Computed values

harmonic transition-state theory on RPBE//rev-vdW-DF2 predicts that HCOOH(a) → HCO(a) + OH(a) on Mo(110) precovered with 2.7 × 10¹⁴ N(CH$_{3}$)$_{2}$/cm² (slab area 1.12 × 10⁻¹⁴ cm² per cell) (remark: any barrier to entering the layer is left out) has a log10 of the reaction probability per collision from the gas (300 °C, if the layer doesn't block it) of -2.1.
harmonic transition-state theory on rev-vdW-DF2 gives the reaction Ru(CH2CHCHCH2)(PhEt)* → Ru(CH2CHCHCH2)* + PhEt* on Ru(0001) precovered with 7.5 CO per nm² (1.59 nm² cell, PhEt: ethylbenzene) (remark: this method missed its lab check on clean surfaces' barriers; may be too fast, as any rise to the separated fragments isn't counted) a log10 of the reaction probability per collision from the gas (300 °C, if the layer doesn't block it) of 0.0.